DFT results

Q: What does r2SCAN+rVV10 give for a surface Co atom (bonded to 9 Co, and to Cl and Ta of the adsorbate; 0.1 Å above the adsorbate-free surface's top heavy atom; one of 2 alike) beside intact adsorbed TaCl5 on clean Co(0001) (adsorption density 1.19 nm⁻²)?
A: The length of the shortest cobalt–cobalt bond is 2.46 Å, the maximum Co–Co bond length is 2.50 Å, the interatomic distance of the Co-Cl bond (substrate to adsorbate) is 2.37 Å and the interatomic distance of the Co-Ta bond (substrate to adsorbate) is 2.77 Å.